Simulation summary

* TaNb2C3 in Immm: r²SCAN volume 11 Å³/atom
* CsLaTi₂S₆ in P6̄m2, 3 GPa: PBEsol volume 20 Å³/atom
* K₄I₃Cl in Pm3̄m: PBE+D3 mean electron effective mass 0.37 m_e
* Bi₃SbTe₆ in R3m: revPBE+D3(BJ) (remark: doubtful: it includes the strain energy of another functional's geometry) formation energy -0.2 eV/atom
* Fe₆PtPd₅ in P4/mmm, -2.4% strain along the [100] axis, no transverse cell relaxation: MACE-MPA-0 (machine-learned potential) energy relative to the unstrained cell 8.351 meV/atom, uniaxial stress, positive in tension -8.207 GPa
* HfTi₃CN in Amm2: PET-OMAD-S (machine-learned potential) volume 13 Å³/atom
* Hf₂ZrGeO₈ in P2/m, ε_biax = -1.5% in the (001) plane: HSE06@PBE calculated smallest direct gap 4.494 eV
* theta-CuGa₂, -2.25% (001) biaxial strain, out-of-plane dimension fixed: PBEsol density of states within about 0.2 eV of the Fermi level 0.247 states/eV per atom, mean Fermi velocity 11.01 10⁵ m/s, energy relative to the unstrained cell 10.47 meV/atom, mean in-plane stress, positive in tension -5.107 GPa